| crystal | space group | system | method | remark | result |
|---|---|---|---|---|---|
| In3P2As | Pmm2 | under biaxial strain of -1% in the (001) plane | rev-vdW-DF2 | doubtful: the gap is so narrow that the bands may be crossed or inverted | theoretical smallest direct gap 0.092 eV |
| Li2PbHfSe4 | Pmm2 | - | LDA | doubtful | hole mass (harmonic mean over directions) 0.457 m_e |